## Sn diffusion along the coincidence interface of Cu(111) with N-terminated TiN(111), matched at 4:3 surface cells, rotated by 30°, TiN strained by -2.4% and -2.4%
r²SCAN results
remark: this method missed its lab check; an idealized interface
activation energy for migration of the Sn–vacancy pair on Cu sites along [-101]: 1.14 eV
activation energy for migration of the Sn–vacancy pair on Cu sites along [1-21]: 1.14 eV